Task: estimate the r2SCAN+rVV10 result for As2 Cl6 O2 in P2₁/c.
Answer: distance to the next valence band 0.00 eV

Q: What does r2SCAN+rVV10 give for Ge1 I6 Sc1 Tl1 in P312?
A: The distance to the next valence band is 0.50 eV.

Task: estimate the DFT (r2SCAN) result for RaSnTeO6 in P312.
Answer: distance to the next valence band 0.00 eV

Q: What does r2SCAN+rVV10 give for Cl5 Cs2 F1 Ge1 in I4mm?
A: The distance to the next valence band is 0.17 eV.